First-principles data

When TlCuRhBr6 (C2) is calculated with r²SCAN+rVV10, the electron effective mass is 8.80 electron masses. When C6H16B10 (P-1) is calculated with r²SCAN+rVV10, the mean Bader charge (C) is -0.44 e, the mean Bader charge (H) is -0.35 e and the mean Bader charge (B) is 0.83 e. When Mg8IrCu2 (C2/m) is calculated with r2SCAN, the states at the Fermi level is 0.34 per eV per atom. We ran r2SCAN on TaNi5Cu2 (I4/mmm) and found that its mean Bader charge (Ta) is 1.36 e, its mean Bader charge (Ni) is -0.28 e and its mean Bader charge (Cu) is 0.01 e. We ran r2SCAN on Sr2Ir4GaGe3 (P-4m2) and found that its nearest neighbours (Ir–Ge) is 2.49 Å, its nearest neighbours (Ir–Ga) is 2.52 Å and its nearest neighbours (Sr–Ir) is 3.26 Å. When Ti4Ru5Sn (P4/mmm) is calculated with r2SCAN, the states at Fermi level with spin-orbit coupling is 0.15 per eV per atom. When BaRu2Sn2B (P4/mmm) is calculated with r2SCAN, the bulk modulus is 75 GPa. When SrTeSe2 (Cmc2_1) is calculated with r²SCAN+rVV10, the formation energy is -1.2 eV per atom.